DFT results

electron-induced dipolar dissociation of gaseous RuI4 into I⁻ and RuI3⁺ by B2GP-PLYP-D3(BJ)//ωB97X-D3(BJ) (remark: not checked against measurements; a ground state's spin is unsure) → thermochemical threshold energy at 0 K 7.59 eV